DFT results

Task: estimate the DFT (PBE) result for a slab model of the (11-20) surface of molybdenum mononitride (about 9 Å thick, with Nb for the outermost Mo).
Answer: D(E) averaged from about 0.2 eV below to about 0.2 eV above EF 0.650 states/eV per atom

Q: What does r2SCAN meta-GGA give for the (110) surface of Fe2CoNiB2 [Fmm2] (7.1 Å film)?
A: The D(E) averaged from about 0.2 eV below to about 0.2 eV above EF is 0.547 states/eV per atom, the spin polarisation of the electronic states near the Fermi level is -42.03 % and the maximum atom-resolved spin moment is 2.839 Bohr magnetons.

Q: What does HSE06 hybrid DFT give for Sb_S (site 6 of 6) in trigonal MgZn7S6Se2 [P3m1] (5.56% Sb)?
A: The computed largest eigenvalue gap in the neighborhood of the Fermi level is 2.154 eV and the computed E_LUMO − E_HOMO is 0.000 eV.

Task: estimate the DFT-LDA result for Ga_Si (next to 3 Co and 6 Ti) in trigonal TiCoSi [P31m] (1 in 9) (remark: doubtful: it includes the strain energy of another functional's geometry).
Answer: energy of substitution 1.3 eV